Calculations on an O atom (bonded to 4 In; to 3 In without the defect; 2.92 Å from the defect) at an O vacancy (charge +2; the missing O was bonded to 2 In, 1 Ga and 1 Zn; nearest metals Ga at 2.0 Å, In at 2.1 Å, Zn at 2.2 Å, In at 2.2 Å and In at 3.4 Å) in a-In–Ga–Zn–O with cation ratio In:Ga:Zn = 3:2:1 with HSE06 on r2SCAN geometries (remark: such values missed their lab check; a learned potential made the glass) yield a quadrupole coupling C_Q of ¹⁷O of -3.69 MHz.
Calculations on an O atom (bonded to 1 In and 3 Zn; 3.14 Å from the defect) at an O vacancy with one H 2.4 Å away (charge -1; as H on metal; the missing O was bonded to 1 In and 3 Zn; the metals nearest to the vacant site are In at 1.7 Å, Zn at 1.8 Å, Zn at 2.0 Å, Zn at 2.3 Å and In at 3.3 Å) in amorphous In-Zn oxide (In:Zn = 1:3) with HSE06 on r2SCAN geometries (remark: such values missed their lab check; a learned potential made the glass; it may ionize in a larger cell; metals trap two of the electrons, and in HSE06 such forms are almost never as stable as charge +1) yield a quadrupole coupling C_Q of ¹⁷O of -2.47 MHz.